First-principles data

At the r2SCAN, from the Fermi surface level, tetragonal ScTl in P4/mmm shows a mean plasma frequency of 4.48 eV.

According to r2SCAN+rVV10, from the Fermi surface, tetragonal Hf$_{5}$Te$_{4}$ in I4/m has a mean plasma frequency of 2.69 eV.

According to r2SCAN, from the Fermi surface, ScZrSn in P63/mmc has a mean plasma frequency of 3.40 eV.

According to r2SCAN, from the Fermi surface, LaMg8Al4 in I4/mmm has a mean plasma frequency of 4.75 eV.

According to r2SCAN, from the Fermi surface, tetragonal LiTiPt$_{2}$ in I4/mmm has a mean plasma frequency of 4.63 eV.

At the r2SCAN, from the Fermi surface level, TiB in Pnma shows a mean plasma frequency of 4.45 eV.

According to r2SCAN, from the Fermi surface, tetragonal ordered TiIn$_{0.8}$Al$_{0.2}$ in P4/mmm has a mean plasma frequency of 2.84 eV.

At the r2SCAN, from the Fermi surface level, monoclinic Mo$_{3}$Al$_{2}$Si$_{4}$ in C2 shows a mean plasma frequency of 2.64 eV.